According to r2SCAN+rVV10, Pd on Ga's site in zinc-blende GaSb (F-43m) has a nearest-neighbor Pd-Sb distance (charge state 0) of 2.56 Å, a Δr(Pd) from the lattice site, q = 0 of 0.07 Å, a nearest-neighbor Pd-Sb distance (charge state -2) of 2.54 Å and a Δr(Pd) from the lattice site, q = -2 of 0.01 Å.